Calculated properties

Ta on the Cu site at the (101)[010] symmetric tilt grain boundary of θ-CuAl2, with 1.08 solute atoms per square nanometre by DFT-PBEsol (remark: not checked against measurements; a lower structure of the clean boundary exists) -> segregation energy from the same sort of site in bulk CuAl2 (negative if bound) (most stable site) -0.28 eV